PbS3 (P21/m)
functional: r²SCAN+rVV10
elastic stiffness constant C11: 58.6 GPa
elastic stiffness constant C12: 14.4 GPa
elastic stiffness constant C13: -0.4 GPa
elastic stiffness constant C22: 50.1 GPa
elastic stiffness constant C23: 22.6 GPa
elastic stiffness constant C33: 26.1 GPa